HfTi₂Ga in #47 was studied in AM05, where its electronic density of states near the Fermi level (within about 0.2 eV) equals 1.199 states/eV per atom and its average Fermi velocity equals 2.593 10⁵ m/s.
RuCuAl in #164 was studied in rVV10, where its electronic density of states near the Fermi level (within about 0.2 eV) equals 0.604 states/eV per atom.
Within r2SCAN, ordered RuGe₀.₅Sn₀.₅ in #123 is found to have an electronic density of states near the Fermi level (within about 0.2 eV) of 0.203 states/eV per atom, an average Fermi velocity of 6.410 10⁵ m/s, a Drude plasma energy ħω_p averaged over directions of 4.848 eV, a ħω_p,ab of 4.998 eV, a free-carrier plasma energy in the c direction of 4.533 eV and a ρ0λ averaged over transport directions of 18.84 10⁻¹⁶ Ω m².
Within HSE06, CaGeN in #129 is found to have an electronic density of states near the Fermi level (within about 0.2 eV) of 0.148 states/eV per atom.